DFT results

compound, method, remark, energy of the transition state relative to the gas-phase reactant [eV]
"splitting of surface-bound SiCl3I into surface-bound SiCl3 and one iodine adatom on the silicon/titanium-terminated (131) face of C54 TiSi2 (a-axis shortest, c-axis longest)", r²SCAN+rVV10//rev-vdW-DF2, the same calculation in rev-vdW-DF2 missed its lab check; it probably has a faster way to split, -2.03